DFT results

Formula & Space group & Functional & Result \\
\hline
Ra$_{2}$MgB$_{2}$O$_{6}$ & #166 & r2SCAN & m$_{e}$* 0.38 m_0 \\
C$_{9}$H$_{7}$CrNO$_{3}$ & #2 & r2SCAN+rVV10 & electron density-of-states effective mass 8.6 m_0; N$_{c}$ at 300 K 6.3e+20 per cm³; E$_{CB2}$ − E$_{CB1}$ 0.14 eV; effective mass of holes 39 m_0; m$_{dh}$* 19 m_0; effective density of states for holes at T = 300 K 2.1e+21 per cm³ \\